S_Ge or S_Si substitutional defect at the C49-TiSi2(010)/Si0.5Ge0.5(001) interface, 1.62·10¹⁴ at./cm² | DFT-HSE06 (remark: a nearly equal site gives another shift; a lone dopant may differ; an idealized interface; the same calculation in r2SCAN failed its lab check) | segregation energy (from the interior of Si0.5Ge0.5) -3.23 eV | segregation energy (from the interior of C49-TiSi2) -2.61 eV | partition energy (inside C49-TiSi2 less inside Si0.5Ge0.5) -0.63 eV | shift of the electron barrier (doped less clean) -0.02 eV
CdS0.9375Se0.0625/Cd0.5625Mg0.4375S on CdS0.9375Se0.0625(001) | HSE06+SOC | electron barrier from the first layer into the second 0.550 eV | hole barrier from the first layer into the second 0.309 eV | calculated first layer's gap 2.037 eV | calculated second layer's gap 2.895 eV